First-principles data

compound; system; method; remark; ¹⁷O NMR quadrupolar coupling parameter C_Q [MHz]
a-InGaZnO4 at a low density of 5.24 g/cm³; "O atom (bonded to 2 In and 1 Zn; 3.14 Å from the defect) at interstitial H (charge -1; as H on metal; nearest metals Zn at 1.6 Å, Zn at 1.7 Å, Ga at 2.7 Å, Zn at 3.1 Å and In at 3.1 Å)"; HSE06 on r2SCAN geometries; "such values missed their lab check; a learned potential made the glass; usually not the lowest form at this charge"; 4.70